1. FeCo2CuN in P4/mmm: r²SCAN + SOC magnetocrystalline energy -0.19 meV per magnetic atom
2. CoIr in P-6m2: r²SCAN + SOC magnetocrystalline energy 4.0 meV per magnetic atom
3. V2Ru5Ir in Amm2: r²SCAN + SOC magnetocrystalline energy 0.17 meV per magnetic atom
4. Ru₆CrTi₅ in Immm, no. 71: r²SCAN + SOC magnetocrystalline energy 0.33 meV per magnetic atom